First-principles data

[DFT (PBE)] K3O4RbSe [R3m] (remark: doubtful): directionally averaged hole effective mass (harmonic mean) = 5.989 m0
[GLLB-SC] ordered Mg0.5Zn0.5HfO3 [R3], -2.4% biaxial strain in (0001), no Poisson relaxation (remark: doubtful): directionally averaged hole effective mass (harmonic mean) = 2.553 m0
[DFT (r2SCAN)] BiS3Sb [C2], (100) biaxial strain, ε = +1.2%: directionally averaged hole effective mass (harmonic mean) = 1.062 m0
[PBE+D3] LiAuCl2 [R-3m]: directionally averaged hole effective mass (harmonic mean) = 1.037 m0